{"compound": "O vacancy near the interface of Al2O3 on cation-terminated In0.5Ga0.5As(001)", "system": "3.3 Å into the amorphous Al2O3 from interface 2, the lower cation-terminated (001) face of In0.5Ga0.5As against Al2O3, at a site bonded to 3 Al", "method": "r2SCAN", "remark": "one site in one model; shallow levels aren't counted; a nearby site is lower; a lower state of another sort isn't counted; a lower structure may be missing", "stable charge across the gap of In0.5Ga0.5As [e]": 2}